[vdW-DF-cx] Zr6PtIn (space group Pm-3): energy of formation = -0.42 eV per atom
[r2SCAN+D3(BJ)] ordered SiS0.5Te1.5 (space group Cm): energy of formation = -0.22 eV per atom
[LDA] ordered Zr0.5Ti1.5Ge (space group I4mm) (remark: doubtful: it includes the strain energy of another functional's geometry): energy of formation = -0.71 eV per atom
[r²SCAN] AuBrLi2 (space group Fm-3m): energy of formation = -0.80 eV per atom
[AM05] CrFe4Pd (space group F-43m) (remark: doubtful: it includes the strain energy of another functional's geometry): energy of formation = 0.37 eV per atom
[HSE06] Cu6InGa (space group P-6m2) (remark: doubtful: it includes the strain energy of another functional's geometry): energy of formation = -0.07 eV per atom
[LDA] BCu2InSe4 (space group I-4) (remark: doubtful: it includes the strain energy of another functional's geometry): energy of formation = -0.22 eV per atom
[PBEsol] KGeP (space group P3m1): energy of formation = -0.30 eV per atom
[PBEsol] Ni2ScTi (space group P4/mmm): energy of formation = -0.45 eV per atom
[rSCAN] Mo6PtSn (space group Pm-3) (remark: doubtful: it includes the strain energy of another functional's geometry): energy of formation = -0.04 eV per atom
[PBEsol] CuZr3 (space group P4/mmm): energy of formation = -0.09 eV per atom
[PBEsol] In2STe2 (space group I41md): energy of formation = -0.29 eV per atom
[PBEsol] SrCa5S6 (space group C2/m): energy of formation = -2.21 eV per atom
[rev-vdW-DF2] Ge2Si (space group Fm-3m): energy of formation = 0.43 eV per atom
[vdW-DF2] Hf3MgZnZr (space group I4/mmm): energy of formation = -0.06 eV per atom
[AM05] AgGaY2 (space group Fm-3m): energy of formation = -0.51 eV per atom
[r2SCAN+D3(BJ)] AsClS (space group P21/m): energy of formation = -0.46 eV per atom
[LDA] Ba2GaO6Ru (space group Fm-3m) (remark: not the ground state; doubtful: it includes the strain energy of another functional's geometry): energy of formation = -2.32 eV per atom
[LDA] Co7In (space group Fm-3m): energy of formation = 0.19 eV per atom
[HSE06] MoSi2Ti2 (space group C2/m): energy of formation = -0.36 eV per atom
[SCAN+rVV10] Cd2Pd3 (space group I4/mmm): energy of formation = -0.36 eV per atom
[PBEsol] CuMo2NbRu2 (space group P4mm): energy of formation = 0.09 eV per atom
[PBEsol] Ru2CoAl3 (space group P4/mmm): energy of formation = -0.62 eV per atom
[BLYP] Al2CaSe4 (space group Cccm): energy of formation = -1.33 eV per atom
[r2SCAN+D3(BJ)] SnAu2Sb (space group Pm) (remark: doubtful: it includes the strain energy of another functional's geometry): energy of formation = -0.05 eV per atom
[MACE-MPA-0 (machine-learned potential)] Cu2Se4SnZn (space group P-42m): energy of formation = -0.40 eV per atom [experimental value: Cu2Se4SnZn (I-4): formation enthalpy -391.91 kJ/mol, or -0.50773 eV/atom (298 K, calorimetry from elements)]
[LDA] AuPd2Sn (space group P3m1) (remark: doubtful: it includes the strain energy of another functional's geometry): energy of formation = 0.01 eV per atom
[PBEsol] AgAuPdSr (space group I-4m2): energy of formation = -0.31 eV per atom
[PBEsol] LiMgPtSb (space group F-43m): energy of formation = -0.62 eV per atom
[r²SCAN] CaSn5Te6 (space group C2/m): energy of formation = -0.52 eV per atom
[mBEEF] Cs3HO4S (space group P-43m): energy of formation = -1.71 eV per atom
[MACE-MPA-0 (machine-learned potential)] Al2CaPt3 (space group P6/mmm): energy of formation = -1.03 eV per atom